Calculated properties

crystal, symmetry, theory, computed E_g^dir [eV]
Cd2Hg4S3Se3, P1, HSE06, 0.679